Simulation summary

Within HSE06 hybrid DFT, C on Si's site with added H near the interface of Si4O5N2 on Si(001) (3.5 Å into the Si from interface 1) (remark: one site in one model; shallow levels aren't counted) is found to have an energetically favored charge state with EF at the VBM of silicon of 1 e and a stable charge state at the Si CBM of -1 e. Within HISS, a dangling bond on an O bonded to a single Si, near the interface of SiO2 on Si(111) (4.2 Å into the amorphous SiO2 from interface 1) (remark: one site in one model; shallow levels aren't counted; the defect moves or rebonds away from this site; its rebonding leaves an atom further out short of a bond) is found to have an energetically favored charge state with EF at the VBM of silicon of 1 e and a stable charge state at the Si CBM of 0.00 e. Within TASK, an O vacancy near the interface of HfO2/SiO2 on Si(001) (model 2) (0.1 Å into the amorphous SiO2 from interface 3, the second interface of SiO2 with HfO2, at a site bonded to 1 Hf + 1 Si) (remark: one site in one model; shallow levels aren't counted; a nearby site is lower; a lower state of another sort isn't counted; includes a wider rearrangement of the stack) is found to have an energetically favored charge state with EF at the VBM of silicon of 2 e and a stable charge state at the Si CBM of 0.00 e. Within HISS, an O vacancy near the interface in Hf0.5Zr0.5O2/SiO2/Si(001) (2.7 Å into the amorphous SiO2 from interface 2, the first interface of SiO2 with Hf0.5Zr0.5O2, at a site bonded to 2 Si) (remark: one site in one model; shallow levels aren't counted) is found to have an energetically favored charge state with EF at the VBM of silicon of 2 e and a stable charge state at the Si CBM of 0.00 e. Within HISS, S on Si's site with added H near the interface of Si3N4 on Si(001) (3.3 Å into the Si from interface 1) (remark: one site in one model; shallow levels aren't counted; includes a wider rearrangement of the stack) is found to have an energetically favored charge state with EF at the VBM of silicon of 1 e and a stable charge state at the Si CBM of -1 e.